r²SCAN predicts that La3Ni4Y (No. 8) has a theoretical density of 6.997 g/cm3, a mean nearest-neighbor separation of 2.762 angstrom, a lattice parameter along the a axis of 7.614 angstrom, a lattice parameter b of 8.681 angstrom, a c-axis length of 5.643 angstrom and a ∠(a, c) of the conventional cell of 109.6 degrees. PET-OMat-S (machine-learned potential) gives SnZr2 (No. 194) a V/N of 22.3 A^3/atom. GGA-PBEsol gives rutile O2V (-1% uniaxial strain along [110]) a density of states N(E) averaged over approximately EF ± 0.2 eV of 0.496 states/eV per atom, a spin polarisation near the Fermi level of 84.72 %, a maximum local spin moment of 0.870 μB, an E(ε) − E(0) of 1.439 meV per atom and a stress along the uniaxial loading direction (positive for tension) of -4.876 GPa. GGA-PBEsol gives CaCs2H4 (No. 139) (remark: without LO-TO splitting) a top zone-centre optical mode of 1067 cm^-1. HSE gives Al3CuNiPt (No. 99) a ΔHf of -0.69 eV atom⁻¹. r2SCAN+D3(BJ) gives GeS6Sc2Si (No. 146) a hole effective mass (harmonic mean over directions) of 3.990 m_0. GLLB-SC gives HgS3Zn2 (No. 186) a hole effective mass (harmonic mean over directions) of 0.463 m_0. HSE predicts that Ag3O4P (No. 164) (+1% uniaxial strain along [11-20], other dimensions held) has a calculated Eg^dir of 2.397 eV, an E(ε) − E(0) of 0.543 meV per atom and a stress along the uniaxial loading direction (positive for tension) of 1.193 GPa. optB88-vdW gives ZnTlAlSeTe3 (P1) a V/N of 32.0 A^3/atom. HSE gives HfK2NbO6 (No. 225) a calculated bandgap of 0.00 eV. GGA-PBEsol predicts that CoCs2RhS4 (No. 44) (remark: doubtful: the cell and its end members may not have kept one structure) has an enthalpy of mixing ΔH_mix from the Immm end members CsCoS2 and CsRhS2 of 9.173 meV per atom. r²SCAN gives Ag2AuSn (No. 123) a V/N of 18.9 A^3/atom.